{"formula": "Pb4Si4Ge3C5", "sg": "Imm2", "xc": "HSE", "remark": "doubtful: it includes the strain energy of another functional's geometry", "ΔE_mix vs. Amm2 PbSiGe2 and Amm2 PbSiC2 [meV per atom]": 66.47}
{"formula": "Pb4Si4Ge5C3", "sg": "Imm2, orthorhombic", "xc": "WC", "remark": "doubtful: it includes the strain energy of another functional's geometry", "ΔE_mix vs. Amm2 PbSiGe2 and Amm2 PbSiC2 [meV per atom]": 84.25}
{"formula": "Pb2Si2GeC3", "sg": "Amm2, orthorhombic", "xc": "PET-MAD-S 1.6 (machine-learned potential)", "remark": "doubtful: the cell and its end members may not have kept one structure", "ΔE_mix vs. Amm2 PbSiGe2 and Amm2 PbSiC2 [meV per atom]": 71.63}